Calculated properties

[r²SCAN+U+rVV10 shifted to the HSE06 gap] sodium magnesium manganese bromide NaMg₂MnBr₈ [#10]: calculated absorption threshold measured from the band-gap energy = 0.11 eV, photon energy at which the direct absorption coefficient reaches 10 μm⁻¹ = 1.47 eV, α_dir(589 nm) = 12 per μm, theoretical maximum power conversion efficiency of a 0.5 μm thick solar cell from direct absorption = 29.0 %
[r²SCAN] Y-Ni-Pt-Ga compound Y₂NiPt₃Ga₄ [#115]: mean Bader atomic volume of yttrium = 15.4 Å³, mean Bader atomic volume of nickel = 15.0 Å³, mean Bader atomic volume of platinum = 25.1 Å³, mean Bader atomic volume of gallium = 14.4 Å³
[r²SCAN] ZnMoN2 [P63/mmc]: conduction-band effective mass = 0.55 m0
[r²SCAN+U] Co2(OH)3Br [C2/m]: per-atom electron population of the occupied Br(4p) states = 5.6, mean energy of the filled bromine 4p states measured from the valence band edge = -2.56 eV
[r²SCAN] Zr-Ir-Sn compound Zr₆IrSn₂ [#189]: calculated band-gap energy = 0.0 eV
[r²SCAN] Ta-Ir compound Ta₇Ir [#200]: compression modulus = 229 GPa
[r²SCAN+U] BaMnO4 [P212121]: effective hole mass parallel to a = 4.4 m0, effective mass of holes in the b direction = 12 m0
[r²SCAN+rVV10 shifted to the HSE06 gap] C10H14LiN5O3 [P-1]: photon energy at which the direct absorption coefficient reaches 1 μm⁻¹ = 5.09 eV, calculated absorption threshold measured from the band-gap energy = 0.04 eV, photon energy at which the direct absorption coefficient reaches 10 μm⁻¹ = 5.59 eV, α_dir(589 nm) = 0.00 per μm, theoretical maximum power conversion efficiency of a 0.5 μm thick solar cell from direct absorption = 0.0 %
[r²SCAN+rVV10] C15H15NO [P21]: effective mass of holes in the b direction = 9.2 m0, hole effective mass along a direction 13° from [101] = 12 m0, hole effective mass along a direction 2° from [101̄] = 22 m0
[r²SCAN] Cr-Mn-Ni compound CrMnNi₁₄ [#123]: ΔE_f = 0.0 eV/atom
[r²SCAN] Y6PtCu5 [Cmmm]: calculated band-gap energy (incl. SOC) = 0.00 eV
[r²SCAN] hafnium silver germanide HfAgGe [#139]: density of states at the Fermi energy including spin-orbit interaction = 0.24 per eV per atom
[r²SCAN+rVV10] C₁₄H₁₄BrNO₃ [#2]: energy offset between the first and second valence bands = 0.01 eV
[r²SCAN+rVV10] rubidium nickel arsenide Rb₄NiAs₂ [#166]: effective mass of holes in the a–b plane = 3.9 m0, c-axis hole effective mass = 17 m0
[HSE] beta-thorium orthosilicate: calculated band-gap energy = 6.9 eV
[r²SCAN] Cr-Rh-Ir compound Cr₂RhIr [#25]: closest Cr–Ir contact distance = 2.62 Å, closest Cr–Rh contact distance = 2.62 Å
[r²SCAN] K2ThRe2N6 [C2/m]: mean Bader atomic volume of potassium = 20.4 Å³, mean Bader atomic volume of thorium = 19.4 Å³, mean Bader atomic volume of rhenium = 16.5 Å³, mean Bader atomic volume of nitrogen = 19.3 Å³
[r²SCAN+rVV10] Tl₃IBr₂ [#164]: size of the Br NMR quadrupolar coupling C_Q = 9.99 MHz, highest Br NQR frequency = 5.00 MHz
[r²SCAN+rVV10 shifted to the HSE06 gap] sodium gallium hafnium bromide NaGaHfBr₆ [#163]: index of refraction at 589 nm for light polarized perpendicular to the c-axis = 2.15, index of refraction along c at a wavelength of 589 nm = 2.16
[r²SCAN+rVV10] C₁₀H₂₀N₄O₄S [#2]: per-atom electron population of the occupied C(2p) states = 2.6, mean energy of the filled carbon 2p states measured from the valence band edge = -4.97 eV, per-atom electron population of the occupied H(1s) states = 0.6, mean energy of the filled hydrogen 1s states measured from the valence band edge = -5.80 eV, per-atom electron population of the occupied O(2p) states = 4.7, mean energy of the filled oxygen 2p states measured from the valence band edge = -3.60 eV
[r²SCAN+rVV10] rubidium samarium bismuth sulfide Rb₄Sm₃BiS₈ [#166]: volume per atom = 28 Å3/atom
[r²SCAN] iridium platinum boride Ir₃PtB₃ [#148]: ΔE_f = -0.2 eV/atom
[r²SCAN+U] Mg30CoNbO32 [P4/mmm]: closest Mg–O contact distance = 2.00 Å, closest Nb–O contact distance = 2.11 Å, closest Co–O contact distance = 2.22 Å
[r²SCAN+rVV10] C₁₆H₁₈FNO₂ [#5]: density-of-states mass of conduction electrons = 11 m0, N_C (300 K) = 9.2e+20 cm⁻³, energy separation to the next conduction band = 0.00 eV, hole effective mass = 14 m0, density-of-states mass m_d* for holes = 8.1 m0, effective density of states in the valence band at 300 K = 5.8e+20 cm⁻³